According to HSE06-D3(BJ)//r2SCAN+rVV10, the reaction Si-H* + GeH4 → Si-GeH3* + H2 on dimerized Si(100)-(2×1) surface saturated with one H atom per dimer atom (1.18 nm² surface unit cell) (remark: r2SCAN+rVV10 missed its lab check on barriers; a lower path may exist) has an activation barrier relative to the adsorbed state of 2.40 eV and an apparent barrier (transition state vs. separated reactants) of 2.11 eV.
According to a collision-limit estimate on ωB97M-V//PBE0-D3(BJ), the gas-phase reaction TeCl(OSiMe3) → TeCl + OSiMe3 (remark: not checked against measurements; spin-orbit coupling is treated only roughly) has a log₁₀ of the upper-bound high-pressure-limit rate coefficient in s⁻¹ at 200 °C of -11.8, a log₁₀ of the upper-bound high-pressure-limit rate coefficient in s⁻¹ at 300 °C of -6.5 and a log₁₀ of the upper-bound high-pressure-limit rate coefficient in s⁻¹ at 400 °C of -2.8.
At the a collision-limit estimate on ωB97M-V//PBE0-D3(BJ) level, the gas-phase reaction Zr(CH2SiMe3)(NMe2)3 → Zr(NMe2)3 + CH2SiMe3 (remark: not checked against measurements) shows a log₁₀ of the upper-bound high-pressure-limit rate coefficient in s⁻¹ at 200 °C of -15.6, a log₁₀ of the upper-bound high-pressure-limit rate coefficient in s⁻¹ at 300 °C of -9.3 and a log₁₀ of the upper-bound high-pressure-limit rate coefficient in s⁻¹ at 400 °C of -4.9.
At the HSE06-D3(BJ)//r2SCAN+rVV10 level, the reaction O-H* + HfCl4 → O-HfCl3* + HCl at a full inhibitor layer of (dimethylamino)trimethylsilane (bound by SiMe3(NMe2) + H* → SiC3H9* + C2H7N; 3.4 per nm²) on amorphous InGaZnO4 with 6.9×10¹⁴ OH/cm² (1.16 nm² surface unit cell) (remark: not checked against measurements; a product has no bond to the surface, and might desorb; a surface atom is drawn up, over an unknown barrier; one patch of a glass that a learned potential made; the slab has a lower form) shows an E(separated products) − E(separated reactants) of 0.90 eV.
According to r2SCAN+rVV10//rev-vdW-DF2, SiHI adsorbed on CoSi2(110) exposing both Co and Si atoms (remark: the same calculation in rev-vdW-DF2 missed its lab check) has a formation energy relative to SiH4(g), HI(g) and H2(g) of -1.85 eV.
According to r2SCAN-D4/SMD//B3LYP-D4, the aqueous cleavage of the Si-O bond of Si(C2H5)(OH)2-OSiH3 (a cluster model of a low-k film or a silane's monolayer) by HF with H3O⁺ (3 extra explicit H2O, [preassociated etchant] = 1 M, associative mechanism) (remark: this method missed its lab check) has an activation free energy at 25 °C (largest rise from the reactants or any earlier minimum) of 60.6 kJ mol⁻¹ and a log10(k_Eyring/s⁻¹) per bond at 25 °C with 1 mol/L pre-associated etchant of 2.2.
According to rev-vdW-DF2, an ordered monolayer of the thiol C8H18S (R-SH → RS* + ½ H2, R = octyl) on pristine W(110) (4.04 molecules/nm², 2 per cell) (remark: this kind of calculation missed its lab check) has a monolayer thickness (top atom of the uncoated surface to top atom of the molecules, excluding H) of 9.5 Å.
At the r2SCAN+rVV10//rev-vdW-DF2 level, SiH3Cl(ads) → SiH2Cl(ads) + H(ads) on HfSi(210) (Si termination, b < c < a setting) (remark: not checked against measurements) shows a reaction energy for separately adsorbed reactants and products of 0.07 eV.